Calculated properties

[AM05] NbO6Pb2Ti in P4/mmm, ε_biax = +2% in the (001) plane: density of states within about 0.2 eV of the Fermi level = 0.262 states/eV per atom
[PBEsol] Ga2LaY in Amm2: density of states within about 0.2 eV of the Fermi level = 0.807 states/eV per atom, mean Fermi velocity = 2.381 10⁵ m/s, shear modulus (Hill average) = 30.52 GPa, Young's modulus (Hill average) = 78.18 GPa, Drude plasma energy (mean over directions) = 2.461 eV, resistivity times mean free path, ρλ (mean over directions) = 25.20 10⁻¹⁶ Ω m²
[optB88-vdW] IrAl5 in Pmmm, +1.6% biaxial strain in the (010) plane: density of states within about 0.2 eV of the Fermi level = 0.357 states/eV per atom
[HSE06] AlMg3Y3Zn2 in P-62m: density of states within about 0.2 eV of the Fermi level = 0.388 states/eV per atom
[vdW-DF-cx] CoGe in Pnma: density of states within about 0.2 eV of the Fermi level = 0.802 states/eV per atom
[vdW-DF3-opt1] InRu2W in P4/mmm: density of states within about 0.2 eV of the Fermi level = 0.815 states/eV per atom, mean Fermi velocity = 4.692 10⁵ m/s
[r²SCAN] NbPt2 in I4/mmm: density of states within about 0.2 eV of the Fermi level = 0.432 states/eV per atom, mean Fermi velocity = 5.096 10⁵ m/s, shear modulus (Hill average) = 76.75 GPa, Young's modulus (Hill average) = 209.3 GPa, elastic constant C11 = 305.1 GPa, elastic constant C12 = 267.2 GPa
[PBEsol] W5Pt in Cmmm: density of states within about 0.2 eV of the Fermi level = 0.873 states/eV per atom, shear modulus (Hill average) = 85.26 GPa, Young's modulus (Hill average) = 234.7 GPa, Poisson's ratio (Hill average) = 0.376, longitudinal speed of sound in a polycrystal = 4.663 km/s, transverse speed of sound in a polycrystal = 2.077 km/s